First-principles data

At the harmonic transition-state theory on r2SCAN+rVV10//rev-vdW-DF2 level, CH3CHO* dissociation to CH3CO* + H* at the (10-15) surface of ruthenium (remark: the same calculation in rev-vdW-DF2 missed its lab check on barriers) shows a log10 of the rate constant of the forward reaction in s⁻¹ at 200 °C of 12.7, a log10 of the rate constant of the forward reaction in s⁻¹ at 300 °C of 12.9, a log10 of the rate constant of the forward reaction in s⁻¹ at 400 °C of 13.1, a lg(k_rev/s⁻¹) at 300 °C, site-normalised, unit coverages of 9.0 and a log₁₀ of the surface reaction probability per collision from the gas phase at 300 °C of 0.0.